Pd7Nb (#12) (spin-orbit: if heavy) was studied in anisotropic Eliashberg theory in r2SCAN, where its superconducting transition temperature from anisotropic Eliashberg theory in r2SCAN, including any correction for spin-orbit coupling equals 0.0 K.